First-principles data

With BEEF-vdW, we obtain for Ir4 Nb1 V3 (I4/mmm) (remark: doubtful: it includes the strain energy of another functional's geometry) a formation energy of -0.5 eV/atom.

Calculations on the (10$\bar{1}$0) surface of Al5 Mn1 (P6$_{3}$22) (slab thickness = 4.1 Å) with DFT (PBEsol) yield a net magnetic moment of 0.4 μB/atom.

Calculations on the (110) surface of Al2 Bi1 Sb1 (I$\bar{4}$2d) (slab thickness = 8.8 Å) with r2SCAN meta-GGA yield a surface energy of 0.6 J/m2.

Calculations on the (100) surface of K3OBr (P4/mbm) (18.2 Å film) with r2SCAN meta-GGA yield an electron affinity of 0.6 eV.

With HSE06 hybrid DFT, we obtain for the (010) surface of Ca1 Cu1 La1 Te3 (P2$_{1}$/m) (slab thickness = 8.6 Å) a computed band gap of 2.0 eV.

With r2SCAN meta-GGA, we obtain for the (010) surface of C1 Fe2 (Pbcm) (slab thickness = 7.3 Å) a surface energy of 2.8 J/m2.

Calculations on a neutral Ca vacancy (V$_{Ca}$) (12-fold site) in Au2 Ca3 Sb4 Zn2 (P$\bar{3}$m1) (supercell of 44 atoms) with r2SCAN-L yield a density of states within about 0.4 eV of the Fermi level of 0.160 states/eV per atom.

With rVV10, we obtain for a neutral Re-on-W antisite defect (Re$_{W}$) in Nb1 Re1 Se8 W2 (Imm2) (supercell of 24 atoms) a computed widest gap near the Fermi level of 0.438 eV and a computed gap between filled and empty levels of 0.000 eV.